First-principles data

Crystal & Symmetry & System & Theory & C33 [GPa] & C44 [GPa] & Poisson's ratio (Voigt–Reuss–Hill average) \\
\hline
ordered KCl$_{0.5}$Br$_{0.5}$ & P4/mmm & same cell size and shape as Tl$_2$ClBr & PBE & 40.36 & 1.91 & 0.323 \\